intermetallic Hf4CoCu (P4/mmm, tetragonal) by r2SCAN meta-GGA → ε_2 at 3 eV excluding the intraband (Drude) term 17, ε_2 at 5 eV excluding the intraband (Drude) term 8.5
intermetallic RhZn2 (Fddd, orthorhombic) by r2SCAN meta-GGA → ε_2 at 3 eV excluding the intraband (Drude) term 11, ε_2 at 5 eV excluding the intraband (Drude) term 9.6
BaCu7Zn5 (Imm2) by r2SCAN meta-GGA → ε_2 at 0.5 eV excluding the intraband (Drude) term 92, ε_2 at 0.75 eV excluding the intraband (Drude) term 56, ε_2 at 1 eV excluding the intraband (Drude) term 48, ε_2 at 1.25 eV excluding the intraband (Drude) term 41, ε_2 at 1.5 eV excluding the intraband (Drude) term 27, ε_2 at 2 eV excluding the intraband (Drude) term 12
intermetallic CaAg4Al6 (P-6m2, hexagonal) by r2SCAN meta-GGA → ε_2 at 0.5 eV excluding the intraband (Drude) term 116, ε_2 at 0.75 eV excluding the intraband (Drude) term 71, ε_2 at 1 eV excluding the intraband (Drude) term 53, ε_2 at 1.25 eV excluding the intraband (Drude) term 38, ε_2 at 1.5 eV excluding the intraband (Drude) term 37, ε_2 at 2 eV excluding the intraband (Drude) term 22